Calculated properties

a 4-atom Sb cluster on Rh(111), lowest heaped or upright form by DFT-PBEsol => d_min(Sb-Sb) in the cluster 2.76 Å, minimum distance to surface Rh atoms 2.54 Å, net Bader charge of the cluster 1.13 e, Σm_Hirshfeld over the cluster atoms (spin only) 0.0 μ_B, adhesion energy from a single-point free-cluster reference at the supported geometry (positive if bound) 10.24 eV
Sb_5 on H-terminated Si(100)-(2×1), one H per dimer atom, most stable isomer not lying flat on the surface by r2SCAN+rVV10 => d_min(Sb-Sb) in the cluster 2.80 Å, minimum distance to surface H atoms 2.90 Å, net Bader charge of the cluster 0.08 e, Σm_Hirshfeld over the cluster atoms (spin only) 1.0 μ_B, adhesion energy from a single-point free-cluster reference at the supported geometry (positive if bound) 0.60 eV